Relaxed structures from a DFT study of Ni on In's site at the P core of the Lomer edge dislocation in InP (F-43m)

They can include metastable forms and reference structures, such as a clean host or a free molecule. Learned potentials proposed many of the starting structures, and made any amorphous part.

The defect in the dipole's cell (In279NiP280, charge -2, net moment 1.1 μB), relaxed in r2SCAN:
560
Lattice="20.6708 -20.9767 -2.0937 20.6722 20.9767 2.0832 0 0 16.707" pbc="T T T"
In 13.076 -12.555 -0.086
In 20.694 -18.759 -0.007
P 22.856 -17.259 -0.007
P 18.722 -17.205 -0.004
In 21.251 -12.775 -0.009
In 25.391 -12.804 -0.009
In 17.186 -12.649 -0.011
P 27.55 -11.352 -0.009
P 23.34 -11.264 -0.008
P 15.172 -11.155 -0.027
P 19.268 -11.207 -0.007
P 11.021 -11.113 -0.005
In 8.953 -6.925 -0.006
In 13.09 -6.925 -0.009
In 17.18 -6.845 -0.007
In 21.2 -6.742 -0.007
In 25.363 -6.73 -0.008
In 29.589 -6.649 -0.008
In 33.798 -6.649 -0.009
P 11.021 -5.537 -0.004
P 6.935 -5.438 -0.003
P 15.108 -5.438 -0.005
P 19.118 -5.238 -0.006
P 23.235 -5.226 -0.007
P 27.419 -5.17 -0.007
P 35.967 -5.17 -0.01
P 31.693 -5.059 -0.008
In 9.652 -1.226 -0.015
In 12.391 -1.227 0.008
In 1.566 -0.766 -0.001
In 5.723 -0.849 -0.001
In 16.32 -0.848 -0.006
In 20.478 -0.767 -0.006
In 24.695 -0.727 -0.006
In 38.692 -0.726 -0.011
In 28.986 -0.609 -0.008
In 34.401 -0.609 -0.009
P 31.691 4.625 1.961
In 29.637 8.422 1.999
P 20.233 -20.209 2.082
In 23.12 -15.784 2.081
In 18.996 -15.738 2.082
P 25.278 -14.313 2.08
P 21.11 -14.247 2.082
P 17.112 -14.078 2.084
In 19.286 -9.759 2.08
In 23.361 -9.758 2.08
In 27.549 -9.798 2.079
In 11.021 -9.711 2.072
In 15.189 -9.734 2.054
P 8.927 -8.33 2.082
P 13.116 -8.33 2.079
P 17.246 -8.28 2.073
P 25.45 -8.255 2.08
P 21.306 -8.223 2.081
P 29.619 -8.209 2.079
In 11.021 -4.13 2.084
In 7.064 -4.02 2.084
In 14.979 -4.02 2.082
In 18.896 -3.771 2.081
In 23.019 -3.737 2.081
In 27.274 -3.647 2.079
In 36.112 -3.647 2.077
In 31.694 -3.498 2.079
P 9.072 -2.578 2.075
P 12.972 -2.579 2.094
P 5.255 -2.283 2.087
P 16.788 -2.283 2.082
P 20.877 -2.224 2.082
P 25.046 -2.204 2.081
P 38.34 -2.203 2.077
P 29.368 -2.096 2.076
P 34.019 -2.096 2.075
In 8.503 2.007 2.084
In 13.541 2.007 2.086
In 4.208 2.183 2.087
In 17.836 2.182 2.083
In 22.021 2.217 2.082
In 26.121 2.264 2.081
In 37.266 2.265 2.077
In 29.963 2.856 2.075
In 33.42 2.855 2.072
P 11.022 3.207 2.085
P 6.458 3.611 2.085
P 15.587 3.611 2.085
P 19.859 3.717 2.084
P 23.992 3.77 2.084
P 27.81 4.093 2.076
P 35.573 4.092 2.073
In 8.943 8.01 2.085
In 13.102 8.01 2.085
In 17.325 8.172 2.084
In 21.465 8.202 2.081
In 25.528 8.328 2.077
P 11.022 9.604 2.085
P 15.166 9.625 2.085
P 19.376 9.713 2.083
P 23.447 9.77 2.081
P 27.542 9.823 2.06
In 25.535 14.132 2.079
In 17.353 14.247 2.084
In 21.515 14.235 2.083
P 23.597 15.739 2.082
P 19.479 15.751 2.083
P 32.808 1.414 4.15
In 31.693 5.783 4.148
In 27.525 11.243 4.141
In 20.701 -18.762 4.17
P 22.861 -17.26 4.17
P 18.733 -17.204 4.171
In 21.261 -12.771 4.17
In 25.395 -12.803 4.168
In 17.201 -12.647 4.17
In 13.126 -12.455 4.163
P 23.347 -11.26 4.17
P 27.553 -11.35 4.168
P 19.28 -11.202 4.171
P 11.021 -11.093 4.174
P 15.226 -11.099 4.169
In 8.951 -6.926 4.17
In 13.092 -6.926 4.167
In 17.178 -6.851 4.16
In 21.2 -6.743 4.169
In 25.363 -6.731 4.168
In 29.589 -6.65 4.167
In 33.798 -6.649 4.167
P 11.021 -5.54 4.171
P 6.934 -5.439 4.172
P 15.109 -5.439 4.17
P 19.116 -5.241 4.167
P 23.235 -5.226 4.169
P 27.419 -5.17 4.166
P 35.967 -5.17 4.164
P 31.693 -5.061 4.166
In 9.652 -1.229 4.162
In 12.391 -1.229 4.186
In 5.723 -0.85 4.176
In 16.319 -0.85 4.17
In 1.567 -0.769 4.176
In 20.476 -0.769 4.171
In 24.691 -0.73 4.17
In 38.695 -0.728 4.165
In 28.977 -0.62 4.162
In 34.41 -0.619 4.161
P 7.935 0.615 4.172
P 14.108 0.614 4.175
P 3.755 0.735 4.176
P 18.288 0.735 4.171
P 22.482 0.767 4.171
P 26.696 0.838 4.17
P 36.691 0.839 4.166
P 30.576 1.415 4.152
In 11.022 4.803 4.173
In 6.653 5.104 4.174
In 15.392 5.104 4.173
In 19.595 5.193 4.172
In 23.719 5.238 4.17
In 27.71 5.516 4.168
In 35.675 5.515 4.165
P 8.92 6.442 4.174
P 13.124 6.442 4.173
P 17.437 6.663 4.173
P 21.605 6.729 4.172
P 25.602 6.899 4.171
P 29.604 7.136 4.166
P 33.781 7.136 4.164
In 11.022 11.171 4.173
In 15.167 11.179 4.173
In 19.354 11.218 4.171
In 23.429 11.218 4.168
P 17.265 12.722 4.171
P 25.469 12.698 4.159
P 13.096 12.767 4.173
P 21.408 12.754 4.17
In 19.696 17.241 4.171
In 23.819 17.206 4.169
P 21.838 18.753 4.17
P 29.365 -2.1 6.25
P 34.02 -2.1 6.249
In 29.589 8.522 6.248
In 25.537 14.126 6.247
P 20.234 -20.211 6.258
In 23.122 -15.784 6.258
In 19.001 -15.738 6.259
P 25.28 -14.312 6.257
P 21.113 -14.246 6.259
P 17.114 -14.079 6.26
In 19.294 -9.756 6.259
In 23.366 -9.756 6.258
In 27.55 -9.797 6.257
In 11.021 -9.694 6.261
In 15.213 -9.699 6.259
P 8.922 -8.323 6.263
P 13.121 -8.323 6.26
P 17.268 -8.257 6.26
P 25.454 -8.252 6.258
P 21.313 -8.22 6.259
P 29.62 -8.208 6.257
In 11.021 -4.135 6.261
In 7.063 -4.024 6.262
In 14.98 -4.024 6.26
In 18.892 -3.779 6.259
In 23.017 -3.738 6.258
In 27.271 -3.651 6.255
In 36.115 -3.651 6.253
In 31.694 -3.502 6.255
P 9.071 -2.583 6.251
P 12.972 -2.583 6.271
P 5.255 -2.285 6.264
P 16.787 -2.285 6.259
P 20.873 -2.229 6.259
P 25.044 -2.205 6.258
P 38.342 -2.204 6.254
In 8.504 2.006 6.261
In 13.54 2.006 6.263
In 4.211 2.181 6.264
In 17.833 2.181 6.26
In 22.014 2.214 6.26
In 26.104 2.258 6.259
In 37.284 2.258 6.255
In 29.919 2.762 6.261
In 33.467 2.761 6.258
P 11.022 3.207 6.262
P 6.46 3.611 6.262
P 15.585 3.61 6.262
P 19.854 3.717 6.261
P 23.983 3.772 6.26
P 27.81 4.077 6.258
P 35.576 4.076 6.255
P 31.694 4.475 6.266
In 8.944 8.01 6.262
In 13.1 8.01 6.262
In 17.32 8.173 6.261
In 21.454 8.205 6.259
In 25.513 8.33 6.258
P 11.022 9.605 6.262
P 15.162 9.627 6.262
P 19.368 9.716 6.26
P 23.435 9.775 6.26
P 27.489 9.878 6.256
In 17.353 14.246 6.26
In 21.515 14.234 6.258
P 23.599 15.736 6.255
P 19.48 15.751 6.259
In 20.701 -18.763 8.347
P 22.861 -17.26 8.346
P 18.733 -17.204 8.347
In 21.261 -12.771 8.348
In 25.396 -12.803 8.346
In 17.202 -12.647 8.349
P 23.348 -11.26 8.347
P 27.553 -11.35 8.345
P 19.28 -11.202 8.348
P 11.022 -11.092 8.348
P 15.227 -11.098 8.35
In 21.2 -6.743 8.348
In 25.364 -6.729 8.347
In 29.588 -6.649 8.346
In 33.798 -6.649 8.346
P 23.235 -5.226 8.348
P 27.42 -5.167 8.347
P 35.966 -5.167 8.345
P 31.693 -5.06 8.346
In 9.652 -1.229 8.336
In 16.319 -0.851 8.347
In 20.474 -0.77 8.347
In 24.69 -0.732 8.348
In 38.697 -0.731 8.343
In 28.966 -0.645 8.346
In 34.421 -0.645 8.345
P 7.936 0.614 8.348
P 18.288 0.735 8.348
P 22.48 0.766 8.348
P 26.695 0.836 8.347
P 36.692 0.836 8.344
P 30.576 1.377 8.349
P 32.81 1.377 8.346
In 19.593 5.193 8.349
In 23.714 5.238 8.348
In 27.703 5.508 8.348
In 35.684 5.507 8.344
In 31.693 5.831 8.347
P 17.435 6.664 8.35
P 21.603 6.73 8.348
P 25.6 6.898 8.348
P 29.589 7.143 8.346
P 33.798 7.143 8.344
In 19.349 11.22 8.349
In 23.421 11.221 8.348
In 27.501 11.278 8.346
P 17.261 12.724 8.35
P 25.447 12.72 8.346
P 21.402 12.757 8.348
In 19.698 17.239 8.348
In 23.823 17.198 8.347
P 21.842 18.748 8.347
In 13.126 -12.454 8.357
In 8.951 -6.925 8.356
In 13.092 -6.925 8.353
In 17.179 -6.85 8.359
P 11.021 -5.54 8.352
P 6.934 -5.438 8.353
P 15.109 -5.438 8.351
P 19.116 -5.24 8.352
In 12.391 -1.23 8.36
In 5.724 -0.851 8.353
In 1.569 -0.77 8.352
P 14.108 0.614 8.351
P 3.756 0.735 8.352
In 11.022 4.803 8.35
In 6.654 5.104 8.35
In 15.391 5.104 8.35
P 8.921 6.442 8.351
P 13.124 6.442 8.35
In 11.022 11.172 8.35
In 15.165 11.18 8.35
P 13.095 12.769 8.35
P 20.232 -20.208 10.437
In 23.12 -15.784 10.435
In 18.997 -15.738 10.437
P 25.279 -14.313 10.434
P 21.11 -14.247 10.436
P 17.113 -14.078 10.436
In 19.287 -9.759 10.439
In 23.362 -9.758 10.436
In 27.549 -9.797 10.434
In 11.022 -9.709 10.45
P 8.927 -8.329 10.443
P 13.116 -8.329 10.44
P 17.247 -8.278 10.447
P 25.451 -8.254 10.435
P 21.307 -8.223 10.437
P 29.619 -8.209 10.434
In 11.021 -4.13 10.439
In 7.064 -4.02 10.441
In 14.979 -4.02 10.439
In 18.895 -3.771 10.438
In 23.018 -3.737 10.436
In 27.272 -3.65 10.439
In 36.114 -3.65 10.437
In 31.693 -3.501 10.436
P 9.072 -2.578 10.428
P 12.972 -2.579 10.448
P 5.255 -2.283 10.442
P 16.788 -2.282 10.437
P 20.877 -2.224 10.437
P 25.045 -2.204 10.437
P 38.341 -2.204 10.432
P 29.366 -2.099 10.443
P 34.02 -2.099 10.442
In 8.504 2.006 10.437
In 13.54 2.006 10.439
In 4.211 2.181 10.441
In 17.833 2.181 10.436
In 22.015 2.214 10.436
In 26.104 2.259 10.436
In 37.283 2.259 10.432
In 29.92 2.763 10.437
In 33.467 2.763 10.434
P 11.022 3.206 10.438
P 6.46 3.611 10.438
P 15.585 3.61 10.438
P 19.854 3.717 10.437
P 23.983 3.772 10.435
P 27.811 4.077 10.436
P 35.576 4.077 10.433
P 31.693 4.476 10.43
In 8.944 8.01 10.439
In 13.101 8.01 10.439
In 17.32 8.173 10.438
In 21.454 8.205 10.437
In 25.513 8.33 10.437
In 29.589 8.523 10.442
P 11.022 9.605 10.439
P 15.162 9.627 10.439
P 19.368 9.716 10.438
P 23.435 9.775 10.436
P 27.488 9.878 10.437
In 25.537 14.127 10.445
In 17.352 14.247 10.439
In 21.515 14.234 10.438
P 23.599 15.736 10.44
P 19.48 15.751 10.438
In 15.191 -9.732 10.464
In 20.694 -18.759 12.525
P 22.856 -17.259 12.523
P 18.722 -17.205 12.523
In 21.252 -12.774 12.526
In 25.391 -12.804 12.523
In 17.187 -12.649 12.531
P 27.55 -11.351 12.523
P 23.34 -11.263 12.524
P 15.175 -11.152 12.546
P 19.269 -11.207 12.526
P 11.022 -11.112 12.527
In 8.953 -6.925 12.532
In 13.09 -6.925 12.529
In 17.18 -6.845 12.528
In 21.2 -6.742 12.525
In 25.363 -6.73 12.524
In 29.589 -6.649 12.523
In 33.798 -6.65 12.523
P 11.021 -5.537 12.527
P 6.935 -5.438 12.529
P 15.108 -5.438 12.527
P 19.118 -5.237 12.526
P 23.235 -5.226 12.524
P 27.419 -5.17 12.526
P 35.967 -5.17 12.524
P 31.693 -5.061 12.524
In 9.652 -1.226 12.514
In 12.391 -1.226 12.538
In 1.567 -0.766 12.53
In 5.723 -0.849 12.53
In 16.32 -0.848 12.525
In 20.477 -0.767 12.526
In 24.693 -0.728 12.526
In 38.694 -0.728 12.521
In 28.979 -0.617 12.531
In 34.408 -0.617 12.53
P 7.935 0.616 12.525
P 14.108 0.616 12.529
P 3.754 0.737 12.53
P 18.289 0.736 12.525
P 22.483 0.769 12.526
P 26.697 0.839 12.525
P 36.69 0.839 12.521
P 30.577 1.419 12.547
P 32.81 1.419 12.545
In 11.022 4.803 12.527
In 6.653 5.104 12.527
In 15.392 5.104 12.527
In 19.596 5.193 12.526
In 23.719 5.238 12.525
In 27.712 5.516 12.527
In 35.676 5.516 12.523
In 31.694 5.786 12.547
P 8.92 6.442 12.527
P 13.124 6.442 12.527
P 17.437 6.663 12.527
P 21.606 6.729 12.525
P 25.602 6.899 12.524
P 29.605 7.137 12.524
P 33.783 7.138 12.522
In 11.022 11.171 12.528
In 15.167 11.179 12.528
In 19.354 11.219 12.527
In 23.429 11.218 12.527
P 17.265 12.723 12.527
P 25.468 12.698 12.534
P 13.096 12.768 12.528
P 21.408 12.754 12.526
In 19.697 17.24 12.526
In 23.819 17.206 12.526
P 21.838 18.753 12.525
In 13.08 -12.551 12.604
In 27.525 11.244 12.551
P 20.231 -20.208 14.613
In 23.103 -15.782 14.612
In 18.955 -15.737 14.613
P 21.083 -14.252 14.612
P 25.268 -14.314 14.611
P 17.058 -14.084 14.614
In 19.288 -9.759 14.613
In 23.362 -9.758 14.612
In 27.549 -9.798 14.611
In 11.021 -9.715 14.615
In 15.201 -9.722 14.614
P 8.926 -8.331 14.617
P 13.116 -8.33 14.614
P 17.254 -8.271 14.614
P 25.451 -8.255 14.612
P 21.308 -8.223 14.612
P 29.619 -8.21 14.611
In 11.021 -4.129 14.615
In 7.064 -4.02 14.616
In 14.979 -4.02 14.614
In 18.895 -3.771 14.613
In 23.019 -3.736 14.612
In 27.274 -3.647 14.613
In 36.112 -3.647 14.611
In 31.694 -3.498 14.611
P 9.071 -2.577 14.605
P 12.972 -2.578 14.625
P 5.255 -2.282 14.618
P 16.788 -2.282 14.613
P 20.877 -2.224 14.613
P 25.046 -2.204 14.613
P 38.34 -2.203 14.609
P 29.367 -2.096 14.615
P 34.018 -2.096 14.614
In 8.503 2.008 14.615
In 13.541 2.008 14.617
In 4.208 2.183 14.618
In 17.836 2.183 14.614
In 22.022 2.218 14.615
In 26.122 2.265 14.615
In 37.266 2.265 14.61
In 29.968 2.86 14.627
In 33.421 2.859 14.624
P 11.022 3.207 14.616
P 6.457 3.611 14.616
P 15.587 3.611 14.615
P 19.859 3.717 14.614
P 23.994 3.771 14.612
P 27.812 4.094 14.618
P 35.576 4.093 14.615
In 8.943 8.01 14.616
In 13.102 8.01 14.616
In 17.325 8.172 14.616
In 21.464 8.202 14.616
In 25.528 8.328 14.618
P 11.022 9.604 14.616
P 15.166 9.625 14.616
P 19.375 9.713 14.615
P 23.447 9.77 14.614
P 27.541 9.824 14.632
In 25.535 14.132 14.614
In 17.353 14.246 14.616
In 21.515 14.234 14.614
P 23.597 15.739 14.613
P 19.48 15.751 14.614
P 31.695 4.633 14.736
In 29.637 8.425 14.689
P 7.934 0.616 16.702
P 14.109 0.616 16.705
P 3.754 0.736 16.706
P 18.29 0.736 16.701
P 22.484 0.768 16.702
P 26.699 0.839 16.701
P 36.688 0.84 16.697
P 30.578 1.421 16.703
P 32.808 1.421 16.7
In 11.022 4.804 16.704
In 6.647 5.105 16.704
In 15.398 5.105 16.704
In 19.613 5.195 16.703
In 23.76 5.239 16.702
In 27.808 5.556 16.7
Ni 31.693 5.633 16.703
In 35.579 5.555 16.698
P 8.918 6.441 16.704
P 13.127 6.441 16.704
P 17.448 6.662 16.703
P 21.633 6.724 16.702
P 25.656 6.893 16.701
P 29.886 6.942 16.696
P 33.5 6.941 16.693
In 11.022 11.171 16.704
In 15.167 11.179 16.704
In 19.354 11.218 16.703
In 23.427 11.218 16.701
In 27.514 11.255 16.7
P 17.265 12.721 16.703
P 25.461 12.706 16.7
P 13.096 12.767 16.705
P 21.407 12.754 16.702
In 19.696 17.241 16.702
In 23.82 17.206 16.701
P 21.838 18.753 16.701
